At the DFT-r2SCAN level, CaGe₂O₈Pb₃ [C2] (uniaxial [010] strain of +1%) shows a volume per atom of 15.4 Å³/atom.
According to rSCAN, AgBi₂ClS₃ [P2₁/m] (+2% equibiaxial strain in (001)) has an average electron effective mass of 0.31 m₀.
At the PET-OMat-S (machine-learned potential) level, KErO2 [R-3m] (-0.8% uniaxial strain along [0001]) shows a ΔE vs. the undeformed cell of 0.447 meV per atom and a σ_uniaxial (tensile > 0) of -1.103 GPa.
According to LC-ωPBE, Nb₂O₅ [Pnma] has a calculated band-gap energy of 9.81 eV. Experimentally, Nb2O5 (phase not stated) has a band gap of 3.48 eV.
At the MACE-MPA-0 (machine-learned potential) level, Co₂CuHf₄ [R3̄m] shows a K0 of 122 GPa.
At the DFT (LDA) level, Ba₂H₃In₃Si₃Sr [R3] shows a calculated band-gap energy of 0.44 eV.
According to DFT-PBEsol, Ge₂NbNi [P4/nmm] (spins antiparallel between neighbouring (100) planes) (remark: doubtful: the average over energy may be far from the value at the Fermi level itself, and can even change the other way) has a DOS near EF (about ±0.4 eV) of 0.612 states/eV per atom.
According to HSE06+D3, In₄S₃Se₅ [Cm] (Cm chemical order, 44% hetero-pairs) has a calculated direct band gap of 1.021 eV.
According to DFT-PBEsol, Cu₂GeO₄Pb [I222] has an average electron effective mass of 1.17 m₀.
According to rSCAN, orthorhombic BaO₃Si has a median optical transition energy E_med of 11.91 eV.
At the DFT-PBEsol level, As₂In₄NP [P4̄m2] shows a second-order elastic constant C44 of 36.11 GPa, a Poisson's ratio (Voigt–Reuss–Hill average) of 0.318, a HV (empirical estimate) of 4.397 GPa, a longitudinal wave velocity of the polycrystalline aggregate of 4.376 km/s, an isotropic aggregate VS of 2.259 km/s and a ΘD (elastic) of 261.8 K.
At the DFT-PBEsol level, AlCuPd₂ [P4/mmm] (at the lattice parameters of Pd₂CuIn) shows a DOS near EF (about ±0.2 eV) of 0.213 states/eV per atom and a mean Fermi speed of 5.531 10⁵ m/s.